{"compound": "LuSF", "space_group": "Pnma", "method": "DFT (r2SCAN)", "net magnetization [Bohr magnetons per atom]": 0.00}
{"compound": "Cd2K", "space_group": "Fd-3m", "system": "wavelength: 800, thickness: 10", "method": "PBEsol, for the best-conducting or the mean polarisation", "ħω_p of the lowest plasmon (most conductive polarisation or polarisation average) [eV]": 6.87}
{"compound": "InCsSe2", "space_group": "I4/mcm", "method": "hybrid DFT (HSE06)", "calculated band gap E_g [eV]": 2.70, "observed": "InCsSe2 (phase not stated): band gap = 2.81 eV"}
{"compound": "TaMg4Li3O8", "space_group": "Cm", "method": "DFT (r2SCAN)", "ΔE_f [eV/atom]": -2.81}
{"compound": "SrCdO2", "space_group": "P3121", "method": "DFT (r2SCAN)", "calculated minimum direct band gap [eV]": 1.93}
{"compound": "OsBa2N4", "space_group": "P2_1/m", "system": "temperature: 300", "method": "DFT (r2SCAN)", "four-phonon (4ph) share of scattering among the phonons responsible for heat transport at room temperature from the Peierls–Boltzmann equation in r2SCAN [%]": 20, "MFP below which phonons contribute 50% of κ_lat at room temperature (r²SCAN, BTE) [nm]": 8.1}
{"compound": "Hf3GeO8", "space_group": "P2/c", "method": "DD-r2SCANH with spin-orbit coupling", "E_g^dir − E_g (DD-r2SCANH) [eV]": 0.05}
{"compound": "Ta6PaRb7O21", "space_group": "R3", "method": "DFT (r2SCAN)", "mass per unit volume [g/cm3]": 7.77, "formation energy ΔE_cp relative to the most competing phases [meV atom⁻¹]": 25, "E_coh per atom [eV/atom]": 6.30}
{"compound": "La4Bi2O10SSe2", "space_group": "Pc", "method": "DFT (r2SCAN)", "formation energy ΔE_cp relative to the most competing phases [meV atom⁻¹]": 21}
{"compound": "CsInF2", "space_group": "C2/c", "method": "DFT (r2SCAN)", "mass per unit volume [g/cm3]": 4.83, "formation energy ΔE_cp relative to the most competing phases [meV atom⁻¹]": 101, "E_coh per atom [eV/atom]": 3.59}
{"compound": "PdGa2Al3", "space_group": "I4cm", "method": "DFT (r2SCAN)", "ΔE_f [eV/atom]": -0.29}
{"compound": "PdHgCl6", "space_group": "P-31c", "method": "r2SCAN+rVV10", "mass per unit volume [g/cm3]": 4.78, "formation energy ΔE_cp relative to the most competing phases [meV atom⁻¹]": 7, "E_coh per atom [eV/atom]": 2.27}